First-principles data

With r2SCAN+rVV10, we obtain for Mg<sub>4</sub>BAsSe<sub>4</sub> (space group P3m1, trigonal) a magnetic moment per atom of 0.00 μ_B/atom.
When CaF2 (Fm-3m) is measured, the band gap is 12.0 eV (fluorite). Calculations on fluorite CaF<sub>2</sub> with an optimally tuned hybrid yield a calculated VBM–CBM gap of 12.57 eV.
Calculations on Mg<sub>2</sub>MnSnO<sub>6</sub> (space group P6<sub>3</sub>/mcm, hexagonal) with r2SCAN+U+rVV10 yield a calculated minimum direct band gap of 3.20 eV.
Calculations on HgSeS<sub>3</sub> (space group P3<sub>1</sub>, trigonal) with DFT (r2SCAN) yield a modulus of rigidity of 9 GPa and an E-modulus of 23 GPa.
With r2SCAN+rVV10, we obtain for Hf2Si3Bi2 (space group Cmcm) a ΔE<sub>f</sub> of -0.41 eV atom⁻¹.
Calculations on ThFeCH (space group P4<sub>2</sub>/mmc, tetragonal) (j: 0.41, double counting: fixed, bands: r2scan, kelvin: 600) with r2SCAN+DMFT at 600 K with J = 0.41 eV and a fixed double counting, paramagnetic yield a gap in the paramagnetic DMFT spectral function of 0.0 eV, a DMFT mass renormalization of 1.39, a linear specific-heat coefficient γ (DMFT, per f.u.) of 6.6 mJ/(mol K²), a largest long-lived local moment of the paramagnet along a single axis from dynamical mean-field theory of 0.30 μB and a largest equal-time local moment ⟨m_z²⟩^(1/2) from dynamical mean-field theory (DMFT) of 1.63 μB.
With DFT (r2SCAN), we obtain for Ba<sub>2</sub>BeN<sub>2</sub> (space group C2/m, monoclinic) a magnetic moment per atom of 0.00 μ_B/atom.
Calculations on Ti<sub>2</sub>TcO<sub>6</sub> (space group Pbcn, orthorhombic) with DFT (r2SCAN) yield a magnetic moment per atom of 0.33 μ_B/atom.
With DFT (r2SCAN), we obtain for a (21-1)-oriented surface of V<sub>8</sub>MoGe (space group P2/m, monoclinic) a work function Φ of 4.54 eV.
With r2SCAN+U, we obtain for Fe5O8 (space group Pmna) a modulus of rigidity of 56 GPa and an E-modulus of 150 GPa.
Calculations on TlBiSe<sub>2</sub> (space group P6<sub>3</sub>/mmc, hexagonal) with r2SCAN+rVV10 yield a crystal density of 8.05 g/cc, an energy relative to the most stable decomposition products of -45 meV/atom and an energy of cohesion of 3.08 eV atom⁻¹.
With DFT (r2SCAN), we obtain for Hf<sub>2</sub>O<sub>3</sub>(CO<sub>3</sub>) (space group P321, trigonal) a magnetic moment per atom of 0.00 μ_B/atom.
With DFT (r2SCAN), we obtain for the (112) surface of SrCoP (space group I41md) an E<sub>surf</sub> of 0.83 J/m^2.
With r2SCAN+U, we obtain for LiBeTiF7 (space group R3) a modulus of rigidity of 10 GPa and an E-modulus of 25 GPa.
Calculations on In<sub>2</sub>RuMoSe<sub>6</sub> (space group P1, triclinic) with r2SCAN+rVV10 yield a crystal density of 6.14 g/cc and an energy relative to the most stable decomposition products of 67 meV/atom.
With hybrid DFT (HSE06), we obtain for KBa2Be2(BC4O12)(CO3)2 (space group I-42d) a modulus of elasticity (HSE06) of 64 GPa, a modulus of rigidity of 25 GPa, a bulk modulus B of 48 GPa, a G<sub>min</sub> of 10.4 GPa and a minimum linear compressibility normalized by volumetric compressibility (β<sub>min</sub>/β<sub>V</sub>) of -0.30 %.
Calculations on AgCuAl<sub>2</sub>S<sub>4</sub> (space group Pc, monoclinic) with hybrid DFT (HSE06) yield a calculated VBM–CBM gap of 3.19 eV.
Calculations on Ti<sub>2</sub>ON<sub>2</sub> (space group P1, triclinic) with an optimally tuned hybrid (PBE-based) yield a calculated band gap indirectness (E<sub>dir</sub> − E<sub>g</sub>) from the optimally tuned hybrid of 0.00 eV, a SR exact-exchange weight from optimal tuning of 10.6 % and a Wannier function spread (tuning orbital) of 1.96 Å².
With DFT (PBEsol), we obtain for tetragonal Nb<sub>3</sub>Si a logarithmic average phonon frequency ω<sub>log</sub> of 17.9 meV, an intrinsic London penetration depth of 110 nm, a clean-limit coherence length of 722 nm and an electron–phonon coupling constant times mean square phonon energy of 178 meV².
Calculations on BaY<sub>2</sub>TiO<sub>6</sub> (space group R3, rhombohedral) with DFT (r2SCAN) yield a calculated VBM–CBM gap of 3.37 eV.
With r2SCAN+rVV10, we obtain for Co<sub>5</sub>Al<sub>2</sub>Te<sub>3</sub> (space group P4/nmm, tetragonal) an atomic volume of 17.8 A^3/atom.
With r2SCANh, we obtain for LaSc(BH<sub>4</sub>)<sub>6</sub> (space group Fm-3, cubic) an energy cost of H<sub>2</sub> loss of 0.23 eV per molecule and a mass loss as H<sub>2</sub> in the first decomposition step of 2.49 %.
With r2SCANh, we obtain for Ti<sub>2</sub>Si<sub>2</sub>O<sub>7</sub> (space group P2<sub>1</sub>/c, monoclinic) a r2SCANh band gap of 2.44 eV and a difference between the direct and fundamental band gaps (r2SCANh) of 0.04 eV.
Calculations on RbSbO<sub>3</sub> (space group Pn-3, cubic) with DFT (r2SCAN) yield a ΔE<sub>f</sub> of -1.74 eV atom⁻¹.